chlorine loss from adsorbed Si$_2$Cl$_6$ (Si$_2$Cl$_6$* → SiCl$_2$SiCl$_3$* + Cl*) on the Mo/Si-terminated (110) slab of tetragonal MoSi$_2$; rev-vdW-DF2 (remark: the barrier may be too low, as DFT didn't follow the whole path; it probably has a faster way to split); Cl-Si distance in the transition state (breaking bond): 2.86 Å; magnitude of the transition state's imaginary frequency (rigid slab): 74 cm-1; net Bader charge on the adsorbate in the transition state: -1.03 e; zero-point correction to the forward barrier: -0.01 eV